- Y2TaNbSi2 (P-4m2): DFT-r2SCAN 11 component of the elastic stiffness tensor in Voigt notation 164 GPa, 12 component of the elastic stiffness tensor in Voigt notation 127 GPa, 13 component of the elastic stiffness tensor in Voigt notation 55.7 GPa, 33 component of the elastic stiffness tensor in Voigt notation 187 GPa, 44 component of the elastic stiffness tensor in Voigt notation 73.0 GPa, 66 component of the elastic stiffness tensor in Voigt notation 112 GPa
- C32H40N2S2 (P-1): r2SCAN+rVV10 shifted to the HSE06 gap refractive index in the long-wavelength limit 1.90, ε∞ 3.60, real part of the complex refractive index at 589 nm 2.18, Δn (long-wavelength limit) 0.626, refractive-index anisotropy at 589 nm 1.232, absorption threshold for vertical transitions at α = 1 μm⁻¹ 2.41 eV
- TiNi2Au (Pmmn): DFT-r2SCAN DOS at the Fermi level 0.56 per eV per atom
- SiSeBr (P2/m): DFT-HSE06 computed electronic band gap 2.8 eV
- calcium magnesium pyrophosphate (P-1): DFT-r2SCAN electron effective mass 0.51 m_0
- PBr7 (Pnma): r2SCAN+rVV10 B0 12 GPa
- Sn2Te3 (Pnma): r2SCAN+rVV10 effective mass of holes in the b direction 0.18 m_0, hole effective mass along the c axis 0.25 m_0, m*h,a 0.58 m_0
- LuHfF7 (P2_1): DFT-r2SCAN ΔE_hull 14 meV per atom, cohesive energy 6.08 eV atom⁻¹, mass per unit volume 6.04 g/cm^3, ΔEf with SOC -4.200 eV atom⁻¹
- Zr4RhPd (P4/mcc): DFT-r2SCAN hyperbolic bandwidth 0.00 eV, mean interband ε″ (800–2500 nm) 56
- Cu2Cr3SbS8 (R-3m): DFT-r2SCAN N_3d(EF) of Cu in states/(eV·Cu atom) 0.054, N_3d(EF) of Cr in states/(eV·Cr atom) 0.006, N_5s(EF) of Sb in states/(eV·Sb atom) 0.004, N_5p(EF) of Sb in states/(eV·Sb atom) 0.001, N_3p(EF) of S in states/(eV·S atom) 0.027
- Sr2Zn6Ge3 (P-62m): DFT-r2SCAN avg. Bader vol. (Sr) 18.8 Å^3, avg. Bader vol. (Zn) 17.5 Å^3, avg. Bader vol. (Ge) 25.3 Å^3
- LaNi3Cu9 (C2/m): DFT-r2SCAN V/N 13 Å3/atom